DFT results

When Al7 Mg1 Sr2 (P-4m2, no. 115) is calculated with r2SCAN, the C11 is 92.4 GPa, the C12 is 34.8 GPa, the C13 is 28.2 GPa, the C33 is 126 GPa, the C44 is 42.5 GPa and the C66 is 36.6 GPa. We ran r2SCAN on Ca3 Si4 Zn4 (Immm, no. 71) and found that its C11 is 164 GPa, its C12 is 25.5 GPa, its C13 is 39.0 GPa, its C22 is 110 GPa, its C23 is 30.7 GPa and its C33 is 173 GPa. When Cu2 Rh1 Zr1 (I4/mmm, no. 139) is calculated with r2SCAN, the C11 is 244 GPa, the C12 is 160 GPa, the C13 is 132 GPa, the C33 is 214 GPa, the C44 is 93.1 GPa and the C66 is 16.4 GPa. When Co1 Hf1 O6 Sr2 (P4/mmm, no. 123) is calculated with r2SCAN+U, the C11 is 322 GPa, the C12 is 79.6 GPa, the C13 is 86.0 GPa, the C33 is 340 GPa, the C44 is 87.3 GPa and the C66 is 85.4 GPa.